DFT results

NaBiTi2O6 (Amm2) / r²SCAN / total magnetic moment per atom: 0.00 μ_B/atom
CaAu2ZrO4 (No. 13) / r²SCAN / total magnetic moment per atom: 0.00 μ_B/atom
K2Ag3Cd (No. 194) / r2SCAN+rVV10 / total magnetic moment per atom: 0.00 μ_B/atom
NaBi3O3SICl (No. 11), (001) surface plane / r2SCAN+rVV10 / γ_surf: 0.15 J/m^2
bismuth platinate (No. 227) / r2SCAN+rVV10 / total magnetic moment per atom: 0.00 μ_B/atom
Cs2Ba3W3Re2O20 (No. 88) / r²SCAN / ΔHf: -2.53 eV per atom
MnFe5Co6 (No. 71) / r²SCAN / incompressibility: 200 GPa
Gd8Si4O19 (No. 1) / r²SCAN (remark: the magnetic order is undecided) / magnetization: 0.00 T
HgGeTe (P3m1) / r2SCAN+rVV10 / degree of elongation of the equilibrium particle shape: 1 / degree of flatness of the equilibrium particle shape: 1.07 / mean surface energy of the equilibrium morphology: 0.38 J/m^2 / formation energy ΔEf for a 5 nm crystallite: 0.102 eV per atom / particle sphericity from the Wulff construction: 0.97
Ba3Pt7Ag8 (No. 189), (21-31) surface plane / r²SCAN / γ_surf: 1.13 J/m^2
Mg2Cd3TeS4 (I-4m2) / DD-r2SCANH with spin-orbit coupling / lowest direct band-to-band transition energy minus band gap in DD-r2SCANH: 0.00 eV
silicon carbide (No. 61) / r²SCAN / Fröhlich electron–LO-phonon coupling constant α for the conduction band: 0.38 / Fröhlich polaron binding energy for electrons: 45.9 meV / Fröhlich polaron mass for electrons: 0.448 m0 / high-frequency dielectric constant ε∞ used in the polaron model: 6.46 / static relative permittivity εs entering the polaron model: 10.0 / mean LO-phonon energy ELO: 120 meV